{"formula": "RuW2NbO8", "sg": "Cmmm", "case": "+1.5% uniaxial strain along [001]", "xc": "DFT-PBE", "theoretical band-gap energy [eV]": 0.00}
{"formula": "Hf2W2C3", "sg": "R-3m, rhombohedral", "case": "+1.5% strain along the [0001] axis, no transverse cell relaxation", "xc": "DFT-PBEsol", "theoretical band-gap energy [eV]": 0.00}
{"formula": "GeSc2S2Te2", "case": "sheet, +1% biaxial strain in its plane", "xc": "hybrid DFT (HSE06)", "theoretical band-gap energy [eV]": 0.00}
{"formula": "Pb2TiTaO6", "sg": "P4/mmm, tetragonal", "xc": "PBE+U", "theoretical band-gap energy [eV]": 0.00}